Calculated properties

MoSnS₂Se₂ (C2/m) by r2SCAN+rVV10 => ΔH_f -0.5 eV per atom
Ga₃SbSe₂Te₄ (Pm) by r2SCAN+D3(BJ) => ΔH_f -0.3 eV per atom
ZrV3Co4Ge4 (Pm) by DFT-HSE06 => mean atomic volume 13 Å^3/atom
MoMnFeZn (F-43m), -4.5% biaxial strain in the (001) plane by DFT-PBEsol => M_orb for the most magnetic atomic species 0.029 μB
Ca₂RuCoSn₄ (Amm2), (001) plane strained biaxially by +1.5% by MACE-MPA-0 (machine-learned potential) => mean atomic volume 22 Å^3/atom
CsRbMnF5 (Pmmm) by vdW-DF2 (remark: doubtful) => hole effective mass (harmonic mean over directions) 1.701 m_e
CsAsF4 (C2) by DFT-PBEsol => calculated direct gap E_g,dir 4.663 eV
PbZnTe₂ (R3m), (0001) plane strained biaxially by +1% by HSE06+D3 => softest optical mode frequency at q = 0 (negative if unstable) 19.53 1/cm
InGa2AlAs4 (I-4) by PET-OMat-S (machine-learned potential) => ΔH_f -0.3 eV per atom
Pd₈InSn₂ (C2/m), in the Au₈InSn₂ lattice by DFT-PBEsol => average DOS within approximately ±0.4 eV of the Fermi level 0.495 states/eV per atom, polycrystalline shear modulus in the Voigt-Reuss-Hill approximation 19.53 GPa, Young's modulus (Voigt–Reuss–Hill average) 52.17 GPa, ν (Hill average) 0.336, polycrystalline P-wave velocity 2.840 km/s, polycrystalline transverse sound velocity 1.413 km/s
Co₄Pd₅PtNi₂ (P1), ordered, space group P1, 35% unlike pairs by HISS (remark: doubtful: the cells may be in different spin or electronic states, so their differences needn't come from the stated change) => magnetization M 1.0 μ_B/atom
Rb₂SiH₆ (Fm3̄m), in the Cs₂SiH₆ lattice by DFT-HSE06 => calculated direct gap E_g,dir 3.219 eV, polycrystalline shear modulus in the Voigt-Reuss-Hill approximation 6.94 GPa, Young's modulus (Voigt–Reuss–Hill average) 16.46 GPa, single-crystal elastic constant C11 20.12 GPa, single-crystal elastic constant C12 3.06 GPa, single-crystal elastic constant C44 6.04 GPa
RhPdIn2 (Fm-3m) by PBEsol+DMFT => largest screened d-shell local moment in the paramagnetic phase 0.087 μB, max. instantaneous d moment 1.106 μB, quasiparticle mass enhancement 1.076
La₂AsBr₂ (P3̄m1) by r2SCAN+D3(BJ) => calculated band gap 0.0 eV
BaAl2Fe2O7 (P63/m), at 4.5 GPa by MACE-MPA-0 (machine-learned potential) => bulk modulus B_0 129 GPa
CaMg₅Se₆ (C2/m), (100) plane strained biaxially by +0.8% by DFT-r2SCAN => electron band mass 0.36 m_e
MnAu₆Ag₂ (C2/m), (100) plane strained biaxially by -1.2% by PET-OMat-S (machine-learned potential) => elastic strain energy 2.024 meV per atom, mean in-plane stress σ_∥ (positive = tensile) -1.524 GPa
WCoFe₆ (Fmmm) by DFT-PBEsol (remark: doubtful) => a-axis lattice constant 4.933 Å, unit cell dimension b 7.003 Å, lattice parameter c 9.967 Å, mass density 11.15 g/cc, mean nearest-neighbour (NN) spacing 2.377 Å
MgY2Te4 (R-3m) by DD-r2SCANH => calculated band gap 2.0 eV
BaRu₂SnO₆ (P4/mmm) by SevenNet-0 (machine-learned potential) => mean atomic volume 13 Å^3/atom
Sr₂AuZn (P2₁/m), (001) plane strained biaxially by +1.5% by PET-MAD-S 1.6 (machine-learned potential) => elastic strain energy 2.105 meV per atom, mean in-plane stress σ_∥ (positive = tensile) 0.733 GPa
ordered W₀.₅Mo₀.₅ (Fd3̄m) by DFT-r2SCAN => bulk modulus B_0 296 GPa
Ba3Pd2Zn2 (Immm) by PET-OMat-S (machine-learned potential) => bulk modulus B_0 26 GPa
ordered RuMoSi₁.₅Ge₀.₅ (P4mm), in the Co₂Mo₂Si₃Ge lattice by DFT-PBEsol (remark: doubtful) => average DOS within approximately ±0.2 eV of the Fermi level 0.583 states/eV per atom